hydroxylated α-Al2O3(0001), with 15.3 bridging OH per nm², band of the O-H stretch of OH bonded to two Al (the lower in wavenumber of 2 such; 4 modes per cell) at the reacting site before the step O-H* + HfI4 → O-HfI3* + HI, 1.4 nm² cell by r2SCAN+rVV10 (remark: not checked against measurements) => infrared intensity (per cell, field normal to the surface) 32 km/mol
AB-type thermal ALD process (A = [RhCl(PF3)2]2, B = SiH2Cl2) for RhSi on Si-terminated RhSi(011) in the MnP structure (lattice constants b < a < c), doses: 10 Pa for 2 s then 100 Pa for 10 s, with 5 s purges by a mean-field microkinetic model on rev-vdW-DF2 (worse than guessing on published processes) (remark: this model missed its lab check; growth from the precursor alone may be false; some by-products' volatility is assumed; saturation is unsure, as dense layers rebuild the surface; unlimited, CVD-like growth from an endless supply of gas; the amount may depend on the film's assumed reach) => net Rh growth per cycle (400 °C) 30 atoms/nm², net Si growth per cycle (400 °C) 41 atoms/nm²
gaseous GeH3Br, name: bromogermane by ωB97M-V//ωB97X-D3(BJ) => Ge 4p share of the extra electron's orbital in the relaxed anion 44 %, Br 4p share of the extra electron's orbital in the relaxed anion 26 %, Ge 4s share of the extra electron's orbital in the relaxed anion 15 %, H 1s share of the extra electron's orbital in the relaxed anion 11 %, root-mean-square radius of the extra electron's orbital in the relaxed anion 2.2 Å
Hf-doped SnO$_2$ (P42/mnm, 6.25% of Sn sites substituted, 1.7×10²¹ cm⁻³), periodically doped with neutral impurities, r2SCAN cell parameters from before doping, excluding SOC by HSE06 on r2SCAN geometries (remark: not checked against measurements) => dopant scattering potential for electrons (rms matrix element times cell volume, between states 0.82 Å⁻¹ apart and 1.90 eV from the band edge) 49 eV Å³
pristine Cu(111), (cyclopentadienyl)tris(dimethylamido)hafnium adsorbed on a full inhibitor layer of 2,2,6,6-tetramethyl-3,5-heptanedione (enol) (bound by Hthd → C11H19O2* + ½ H2; 1.3 per nm²), less one molecule per cell,, 1.48 nm² of surface per supercell by transition-state theory on optB88-vdW//r2SCAN+rVV10 (remark: not checked against measurements; with estimated vibrations) => Arrhenius activation energy of molecular desorption (250 °C) 1.47 eV, log10 of the rate constant of molecular desorption in s⁻¹ (150 °C) 1.6, log10 of the rate constant of molecular desorption in s⁻¹ (250 °C) 5.0, log10 of the rate constant of molecular desorption in s⁻¹ (350 °C) 7.2
amorphous In_3Ga_1Zn_2O_x by DFT (r2SCAN) (remark: a learned potential made the glass) => mean In-O bond length 2.181 Å, mean Ga-O bond length 1.888 Å, mean Zn-O bond length 2.011 Å, mean coordination number of In 5.48, mean coordination number of Ga 4.30, mean coordination number of Zn 4.22
4H-silicon carbide, C-O pair (C$_\text{i}$–O$_\text{i}$), 4H polytype, charge +1, Cs symmetry, local vibrational mode: the highest of 4, mainly a stretch of C-C by DFT (r2SCAN) => harmonic wavenumber 1436 cm-1, harmonic wavenumber (¹³C in place of ¹²C at the defect's C) 1397 cm-1, harmonic wavenumber (¹⁸O in place of ¹⁶O at the defect's O) 1435 cm-1, harmonic wavenumber (¹³C in place of ¹²C at a C 1.43 Å from the defect's C) 1424 cm-1
the aqueous cleavage of the Ge-H bond of Ge(SiH3)2F-H (a cluster model of SiGe) by HF, 3 further explicit waters, etchant at 1 mol/L, associative path by LC-ωPBE-D3(BJ)/SMD//B3LYP-D4 (remark: this method missed its lab check; ωB97M-V's barriers for Ge and SiGe are far above those from measured etch rates) => Gibbs energy barrier at 25 °C (largest rise from the reactants or any minimum reached first) 127.3 kJ/mol, log10 of the Eyring rate per bond in s⁻¹ (25 °C, 1 mol/L of etchant) -9.5
short-circuited metal-ferroelectric-metal capacitor of P4mm PbTiO$_3$(001) with SrO-terminated SrRuO$_3$(001) as the metal, 17 cation planes thick, ending in TiO2, cubic perovskite SrRuO3 strained to fit the film, abrupt single-domain model, with Sn in place of all the outermost cations at its top interface, at the bottom electrode by PBEsol with a finer k-mesh on r2SCAN+rVV10 geometries (remark: the same calculation in r2SCAN+rVV10 missed its lab check; sensitive to spin; a band edge is near the Fermi level in r2SCAN+rVV10, so carriers may spill into the film; carriers spilled into the film in r2SCAN+rVV10, so barriers and fields reflect a pinned band edge, not the interface; includes any change in the interface's bonding) => change in the electron barrier on polarization switching (pointing away from the electrode minus toward it) 1.17 eV
gas-phase protolysis Hf(N(CH3)2)4 + HCl → Hf(N(CH3)2)3Cl + HN(CH3)2 by ωB97M-V//ωB97X-D3(BJ) (remark: this method missed its lab check on transition metals' reaction enthalpies) => reaction enthalpy at 298 K -115.9 kJ/mol, Gibbs energy of reaction at 100 °C and 1 bar -122.7 kJ/mol, Gibbs energy of reaction at 200 °C and 1 bar -125.1 kJ/mol, Gibbs energy of reaction at 300 °C and 1 bar -127.4 kJ/mol, Gibbs energy of reaction at 400 °C and 1 bar -129.7 kJ/mol
the gas-phase dissociative ionization e⁻ + Ni(EtCp)H → Ni(EtCp)⁺ + H + 2 e⁻ by ωB97M-V//ωB97X-D3(BJ) (remark: not checked against measurements; a ground state's spin is unsure) => thermochemical threshold energy at 0 K 9.50 eV
the gas-phase dissociative ionization e⁻ + GeF2(NH2)2 → GeF(NH2)2⁺ + F + 2 e⁻ by CCSD(T)//ωB97X-D3(BJ) (remark: not checked against measurements) => thermochemical threshold energy at 0 K 12.74 eV
Ti substituting for Si at the metastable form of the coincidence interface of C54 TiSi2(001) with N-terminated TiN(111), one antisite defect in every 1.38 nm², 7:19 surface cells coincident, 4.2° twist, TiN lattice strained by -3.1% and -3.6%, axes ordered from a (shortest) to c (longest) by DFT (r2SCAN) (remark: not checked against measurements; an idealized interface, with no sites tried inside the TiN; the clean interface may be only metastable; the fracture surfaces are metastable; the host has moments that may be an artifact; the conductor would break within itself first) => free-surface segregation energy from a substitutional site in bulk TiSi2 (negative if bound) (antisite atom on the TiN fracture surface) -5.50 eV
the gas-phase dissociative ionization e⁻ + Hf(tBu)Cl3 → HfCl3⁺ + tBu + 2 e⁻ by r2SCAN-D4//ωB97X-D3(BJ) (remark: not checked against measurements) => thermochemical threshold energy at 0 K 10.51 eV
gas-phase reaction CH3NCCH2 → CH2CN + CH3 by ωB97M-V//PBE0-D3(BJ) => reaction enthalpy at 298 K 228.2 kJ/mol
reaction Ni(Me-amd)* + H* → Ni* + HMe-amd* on Si-terminated NiSi2(111), HMe-amd: N,N'-dimethylacetamidine, Me-amd: N,N'-dimethylacetamidinate by RPBE//rev-vdW-DF2 (remark: this method puts whole depositions too far uphill) => reaction energy (each species adsorbed separately) 0.70 eV
V_As centre in the near-interface region of Al$_2$O$_3$ on cation-terminated In$_{0.5}$Ga$_{0.5}$As(001), cation-terminated In$_{0.5}$Ga$_{0.5}$As(001)/Al$_2$O$_3$, lower face, interface 2, 1.9 Å inside the In$_{0.5}$Ga$_{0.5}$As, 2 Ga + 2 In site coordination by hybrid DFT (HSE06) (remark: one site in one model; includes a wider rearrangement of the stack; the defect moves or rebonds away from this site; this method missed its lab check; includes rebonding) => mass-weighted displacement ΔQ between the charge states (+3/+1) 20.1 amu^½ Å
chlorine atom replacing aluminum at the Σ3 [1-10](111) symmetric tilt grain boundary in RhAl of CsCl type, solute coverage of one atom per 0.61 nm² by DFT (r2SCAN) (remark: not checked against measurements) => segregation energy from a substitutional site in bulk RhAl (negative if bound) (most stable site) -1.69 eV
Ir-Ir contact between fcc (111) faces with interfacial H at 6.9 at/nm², sequence from the lowest layer up, close-packed rows parallel, top and bottom leads aligned by DFT-PBEsol (remark: the same calculation in r2SCAN missed its lab check; an idealized interface) => work of separation (at the weakest cut) 4.42 J/m²
Si$_{0.5}$Ge$_{0.5}$(100) with each Si–Ge dimer capped by OH at Si and H at Ge, alternating sides along the row, etch step (*Ge)2(*GeH)Si(OH) + HF(g) + H2O(g) → (*Ge)2(*GeH)SiF + H2O(g) + H2O(g) (HF replacing OH, with H2O as the proton's relay), attack on the 1.66 Å bond of the Si with pre-reaction bonds to O (1.66 Å) and Ge (2.39, 2.39, 2.46 Å), in a cell of 1.22 nm² by RPBE//r2SCAN+rVV10 (remark: not checked against measurements; one random arrangement of the alloy) => co-adsorption energy of both molecules before reaction (negative if bound) -0.58 eV, reaction energy (from the separated reactants to the separated products) -0.43 eV, reaction energy (from the separated reactants to the adsorbed products, before desorption) -0.45 eV, desorption energy of both gaseous products 0.02 eV
the gas-phase ion-pair formation e⁻ + TaH2F → TaH2⁺ + F⁻ + e⁻ by r2SCAN-D4//ωB97X-D3(BJ) (remark: not checked against measurements) => thermochemical threshold energy at 0 K 11.08 eV
half-Heusler NiZnSb, r2SCAN lattice parameters and atomic positions by LAK + Boltzmann transport with a constant relaxation time (remark: the same calculation in r2SCAN missed its lab check on Hall coefficients for a constant mean free path) => ordinary weak-field Hall coefficient at 295 K (negative if electron-like) 1.44 ×10⁻¹⁰ m³/C
H at an interstitial site in amorphous In-Ga-Zn oxide (In:Ga:Zn = 1:4:1 at. ratio), N = 174 atoms, sample 4 by DFT (r2SCAN) (remark: a learned potential made the glass; the activation energy is too high, to judge by measurements) => long-range migration barrier from the deepest site (charge +1) 1.58 eV
the aqueous cleavage of the Ge-Ge bond of Ge(GeH3)3-GeH3 (a cluster model of germanium) by F⁻, 3 further explicit waters, etchant at 1 mol/L, direct path with no adduct by r2SCAN-D4/SMD//B3LYP-D4 (remark: this method missed its lab check) => Gibbs energy of the reactant complex relative to the separated reactants (25 °C) 33.0 kJ/mol, Gibbs energy of the intermediate relative to the separated reactants (with the bond broken and a new group on the center, 25 °C) 146.9 kJ/mol, Gibbs energy of the second transition state relative to the separated reactants (Ge-O forms and H transfer, 25 °C) 160.7 kJ/mol, Gibbs energy of the product complex relative to the separated reactants (25 °C) 89.8 kJ/mol